Simulation summary

reaction Ir(C2H4)2(acac)* → Ir(CH3C(O)CC(CH3)O)(C2H4)2* + H* on Ir(211) precovered with 7.7 NH per nm², 1.82 nm² cell, acac: acetylacetonate | optB88-vdW//rev-vdW-DF2 (remark: the same calculation in rev-vdW-DF2 missed its lab check on clean surfaces' barriers; the barrier may be far too high, as the path may not begin at the reactant's lowest pose) | forward barrier E_a,fwd, referenced to the adsorbed reactant 2.07 eV | E_TS relative to the gas-phase reactant 0.39 eV
Si substituting for C close to the interface between SiO2 and 4H-SiC(1-100), 4H-SiC side of interface 1, depth 1.9 Å, site with 4 Si neighbors | hybrid DFT (HSE06) (remark: one site in one model; one charge is only metastable; this method missed its lab check) | +2/+1 trap level above the valence band edge of 4H-SiC -0.45 eV | thermodynamic charge-transition level ε(+2/+1) below the conduction-band minimum of 4H-SiC 3.59 eV | E_t − E_v (+2/+1), a-SiO2 1.70 eV | energy from the +2/+1 transition level up to the amorphous SiO2 CBM 5.77 eV